When VF$_2$Cl (No. 123) (+0.5% biaxial strain in the (110) plane) is calculated with PBE, the V/N is 18.2 Å³/atom.
When RuIrSi$_4$ (No. 123) (on the lattice of RuCoSi4) is calculated with PBE, the calculated energy gap is 0.00 eV.
We ran LAK on Hf2TiSiO8 (I-4m2) (remark: doubtful: it includes the strain energy of another functional's geometry) and found that its formation enthalpy is -3.53 eV/atom.
We ran TPSS on WMoSi4 (Cmme) (+2% biaxial strain in the (010) plane) and found that its V/N is 13.8 Å³/atom.
We ran PBE on InCuSc$_2$O$_4$ (No. 187) and found that its elastic modulus C$_{44}$ is 28.11 GPa, its Voigt-Reuss-Hill Poisson ratio ν$_{VRH}$ is 0.308, its polycrystalline longitudinal elastic wave velocity v$_l$ is 6.214 km/s, its speed of sound (shear waves, polycrystal) is 3.276 km/s and its Debye temperature from elastic constants is 453.8 K.
We ran PBE on cubic AlP and found that its calculated min. direct gap is 3.059 eV. When it is measured, the smallest direct gap is 3.62 eV.
When GaAl2NAs2 (P3m1) is calculated with PBE, the density is 4.206 g/cc, the average nearest-neighbor distance is 2.197 Å, the unit cell dimension a is 3.759 Å, the c lattice constant is 9.279 Å and the mean distance between the nitrogen site and the 4 closest atoms is 2.140 Å.
When La$_2$CoNi$_7$Zn$_2$ (No. 187) is calculated with PBEsol, the V/N is 14.2 Å³/atom.
We ran PBEsol on TaTi3Si4 (Pmmm) (+1.5% uniaxial strain along [100]) and found that its unit cell dimension a is 3.607 Å, its lattice parameter b is 4.301 Å, its c lattice constant is 7.502 Å, its density is 6.232 g/cc, its average nearest-neighbor distance is 2.594 Å and its minimum first-shell coordination distance d$_{min}$ of Si is 2.576 Å.
We ran PBEsol on Ce2RuAlO6 (P4/mmm) (at 5 GPa) and found that its (V − V$_0$)/V$_0$ is -2.188 %.
When Ru$_4$Ge$_3$C (No. 146) (+1.5% uniaxial strain along [0001], other dimensions held) is calculated with PBE, the average nearest-neighbor distance is 2.197 Å, the minimum first-shell coordination distance d$_{min}$ of C is 2.050 Å and the longest C bond length in the first coordination shell is 2.135 Å.
We ran GFN1-xTB (tight binding) on WS$_3$ (No. 221) and found that its DOS at E$_F$ is 0.476 states/eV per atom, its average Fermi velocity is 2.155 10⁵ m/s and its total-energy difference E − E_P6/mmm is -2.15 meV per atom.